DFT results

With SevenNet-l3i5 (machine-learned potential), we obtain for HfZr2Pd4As4 [Pm, monoclinic] a volume of 19 Å^3/atom.

Calculations on Mo16AgAu [C2/m, monoclinic] (+0.8% uniaxial strain along [100]) with r²SCAN yield a volume of 16 Å^3/atom.

With MACE-MPA-0 (machine-learned potential), we obtain for Ni3Cu2Ga [Cmmm, orthorhombic] a volume of 12 Å^3/atom.

Calculations on Rh2PbAs [Pmc21, orthorhombic] with MACE-MPA-0 (machine-learned potential) yield a volume of 19 Å^3/atom.

With PET-OMAD-S (machine-learned potential), we obtain for Al7N3P3As [Imm2, orthorhombic] a volume of 16 Å^3/atom.

With HSE06, we obtain for TaMnCoAl [F-43m, cubic] a volume of 13 Å^3/atom.

With PET-MAD-S 1.6 (machine-learned potential), we obtain for Li3BiS4 [I4/mmm, tetragonal] a volume of 19 Å^3/atom.

Calculations on fcc Ar (at 4 GPa) with r2SCAN+D3(BJ) yield a volume of 26 Å^3/atom.

With MACE-MPA-0 (machine-learned potential), we obtain for Zr8Ni [I4/mmm, tetragonal] a volume of 22 Å^3/atom.

With rev-vdW-DF2, we obtain for Hf3ZrSe3Te5 [P3m1, trigonal] (at 2 GPa) a volume of 26 Å^3/atom.

With MACE-MPA-0 (machine-learned potential), we obtain for Sr3Ta2TiO9 [P-3m1] a volume of 13 Å^3/atom.

With rev-vdW-DF2, we obtain for NbVI6 [P-31m] (+0.75% uniaxial strain along [11-20]) a volume of 35 Å^3/atom.